Calculated properties

Within r2SCAN+U, alpha-NiMoO4 is found to have a density ρ of 4.92 g/cm3 and an E_hull (compound itself excluded from the hull) of -61 meV atom⁻¹.
Li2ZnGeSe2S2 in C2 was studied in r2SCAN+rVV10, where its mean atomic volume equals 21 Å^3/atom.
Hg3BeS4 in I-42m was studied in an optimally tuned hybrid with spin-orbit coupling, where its calculated band gap equals 1.5 eV.
PdGa15RhSn7O40 in P1 was studied in r2SCANh, where its magnetic moment equals 0.0 μ_B/atom.